DFT results

crystal; space group; method; density of electronic states at ε_F [per eV per atom]
ZnAuPdMn; I-4m2, No. 119; DFT-r2SCAN; 0.41
Sc2GeSe; Pmmn, No. 59; DFT-r2SCAN; 0.15
Fe2Rh2Pt5; Fmmm; DFT-r2SCAN; 0.69
Al2ZnPd2Sc; P-3m1, No. 164; DFT-r2SCAN; 0.42
Sc3S4; C2/m; DFT-r2SCAN; 0.30
Sn4PtPdSr2; Amm2, No. 38; DFT-r2SCAN; 0.32
BiGa3Pd4Sr2; P-4m2, No. 115; DFT-r2SCAN; 0.41
MgNi4Si2; I4/mcm; DFT-r2SCAN; 0.45
NbTa6; R-3, No. 148; DFT-r2SCAN; 1.24
PdMnSb6; C2/m, No. 12; r²SCAN+rVV10; 0.43
Sm3AlC; Pm-3m; DFT-r2SCAN; 0.26
PbHg4Li5; P4/mmm, No. 123; DFT-r2SCAN; 0.30
Ni3Mo2Si Laves phase; -; DFT-r2SCAN; 0.72
Pu2US5; Pnma, No. 62; DFT-r2SCAN; 0.34
Co3TmB2; P6/mmm, No. 191; DFT-r2SCAN; 0.34
Al6Pt4Ba; P-6m2, No. 187; DFT-r2SCAN; 0.34
CoCrP; Pnma, No. 62; DFT-r2SCAN; 0.49
V3Ni4P4; Pm; DFT-r2SCAN; 0.33
Al2Cu2PtNiTi2; P-4m2, No. 115; DFT-r2SCAN; 0.41
Ir2Zr3Si3; Cmcm, No. 63; DFT-r2SCAN; 0.59
Rh3MgTl2F12; R-3m, No. 166; DFT-r2SCAN; 0.25
Ga2Ni3Ca2; C2/m, No. 12; DFT-r2SCAN; 0.53
ZnRhCoZr; F-43m, No. 216; DFT-r2SCAN; 0.30
AlNi6Zr; P4/mmm, No. 123; DFT-r2SCAN; 0.51